Computed values

DFT (PBEsol) run on H-saturated Si(100)-2×1 (two H per dimer, one on each Si), band of the antisymmetric deformation of CH3 bonded to C (2 modes per cell) at the reacting site after the step Si-H* + Si(nPr)Cl3 → Si-Si(nPr)Cl2* + HCl, simulation cell of 1.2 nm² (remark: the product may have lower forms) finished: intensity-weighted band centre (harmonic) = 1419 cm^-1
r2SCAN+rVV10 run on amorphous SiO2 surface with 4.1 OH groups per nm², band of the bend of OH bonded to Si (mixed with the Si-O stretch of OH bonded to Si; the 3rd highest in wavenumber of 3 such; 2 modes per cell) at the reacting site before the step O-H* + SiH3(NiPr2) → O-SiH3* + HNiPr2, simulation cell of 1.5 nm² (remark: such values missed their lab check in r2SCAN+rVV10; one small patch, and a learned potential made the glass; less sure, as it couples to atoms that were held) finished: intensity-weighted band centre (harmonic) = 861 cm^-1